Calculated properties

At the vdW-DF2 level, a neutral H interstitial in Ir3PtAl4 [P4/mmm] (32-atom cell, from the pure elements) (remark: doubtful: it includes the strain energy of another functional's geometry) shows a formation energy E_f of 1.98 eV.

At the SOGGA level, a neutral Nb vacancy in La3NbO7 [Cmcm] (44-atom cell, from the pure elements) (remark: doubtful: it includes the strain energy of another functional's geometry) shows a formation energy E_f of 17.10 eV.

At the r²SCAN+SOC level, a neutral In-on-Al antisite defect (next to 6 In and 3 La) in AlInLa [P31m, no. 157] (27-atom cell, from the pure elements) (remark: doubtful: it includes the strain energy of another functional's geometry) shows a formation energy E_f of -0.13 eV.

At the DFT-LDA level, a neutral Ga vacancy (site 2 of 2) in Zn3Ga2Se6 [R3] (44-atom cell, from the pure elements) (remark: doubtful: it includes the strain energy of another functional's geometry) shows a formation energy E_f of 4.43 eV.